First-principles data

At the optB88-vdW//r²SCAN+rVV10 level, the reaction [C11H19O2]* + Ru(EtCp)2 → EtCp* + [C11H19O2]Ru(EtCp) (Ru(EtCp)2 = bis(ethylcyclopentadienyl)ruthenium) at a full inhibitor layer of 2,2,6,6-tetramethyl-3,5-heptanedione (enol) (bound by Hthd + NH2* → C11H19O2* + NH3; 1.7 per nm²), less one molecule per cell, on amorphous Si3N4 with surface densities of 4.3 NH2 and 4.3 NH per nm² (lateral cell area: 1.16 nm²) (remark: not checked against measurements; crowded by its periodic images; from a constrained structure, not a true saddle; its edge-sharing tetrahedra may be unusually reactive; one patch of a glass that a learned potential made; the reference layer relaxed to a lower form; the slab has a lower form) shows an activation barrier (from the adsorbed state) of 7.28 eV.